Formula & Case & Functional & Result \\
\hline
the gas-phase abstraction WO2Cl2 + H → WO2Cl + HCl & - & ωB97X-D3(BJ) & reacting W-Cl bond length in reactant 1 2.25 Å; Mayer's bond order for the reacting tungsten-chlorine bond in the first-listed reactant 1.09; Hirshfeld charge q_W in reactant 1 0.78 e \\
prereaction complex for the insertion WCl5(g) + SiCl2(g) → W(SiCl3)Cl4(g) & spin doublet & ωB97X-D3(BJ) & tungsten–chlorine distance for the bond that the reaction cleaves 2.49 Å; Mayer bond order (MBO) of the W–Cl bond cleaved during the reaction 0.56; d(W–Si) for the bond formed by the reaction 3.49 Å; W–Si Mayer BO (bond made in the reaction) 0.00; d(Si–Cl) for the bond formed by the reaction 2.34 Å; Si–Cl Mayer BO (bond made in the reaction) 0.67 \\
gaseous WCl(NH2)⁺ & quartet, cation of: amidochlorotungsten & ωB97X-D3(BJ) & tungsten–chlorine distance 2.188 Å; tungsten–nitrogen distance 1.869 Å; Cl–W–N interatomic angle 131 ° \\
reactant complex for WCl5 + Si(OH)(OSiH3)3 → W(OSi(OSiH3)3)Cl4 + HCl in the gas phase & doublet; second reactant: a molecular model of a lone silanol; surface modeled: silica & ωB97X-D3(BJ) & tungsten–chlorine distance for the bond that the reaction cleaves 2.32 Å; Mayer bond order (MBO) of the W–Cl bond cleaved during the reaction 1.05; hydrogen–oxygen distance for the bond that the reaction cleaves 0.97 Å; Mayer bond order (MBO) of the H–O bond cleaved during the reaction 0.88; d(W–O) for the bond formed by the reaction 2.18 Å; W–O Mayer BO (bond made in the reaction) 0.39 \\
gaseous WClBr2 & name: dibromochlorotungsten & ωB97X-D3(BJ) & tungsten–chlorine distance 2.246 Å; center–ligand internuclear distance R(W–Br) 2.386 Å; angle subtended at W by two Br atoms 120 °; Br–W–Cl interatomic angle 120 ° \\
gaseous WCl5I & - & PBE0-D3(BJ) & W-Cl bond distance, center to ligand 2.284 Å; W-I bond distance, center to ligand 2.664 Å; q_IAO of the central W 1.25 e; q_Bader(W), central atom 2.46 e \\
gas-phase TS for WCl5 + Si(OCH3)(OSiH3)3 → W(OSi(OSiH3)3)Cl4 + CH3Cl & doublet path, step 2 of 2; second reactant: a molecular model of a methoxy group; surface modeled: silica & ωB97X-D3(BJ) & tungsten–chlorine distance for the bond that the reaction cleaves 2.29 Å; Mayer bond order (MBO) of the W–Cl bond cleaved during the reaction 1.09; carbon–oxygen distance for the bond that the reaction cleaves 3.51 Å; Mayer bond order (MBO) of the C–O bond cleaved during the reaction 0.00; d(W–O) for the bond formed by the reaction 1.82 Å; W–O Mayer BO (bond made in the reaction) 1.21 \\
entrance-channel complex of the gas-phase WOCl4 + H2O2 → WO(OOH)Cl3 + HCl protolysis & S = 0 & ωB97X-D3(BJ) & tungsten–chlorine distance for the bond that the reaction cleaves 2.33 Å; Mayer bond order (MBO) of the W–Cl bond cleaved during the reaction 0.98; hydrogen–oxygen distance for the bond that the reaction cleaves 0.98 Å; Mayer bond order (MBO) of the H–O bond cleaved during the reaction 0.94; d(W–O) for the bond formed by the reaction 2.45 Å; W–O Mayer BO (bond made in the reaction) 0.26 \\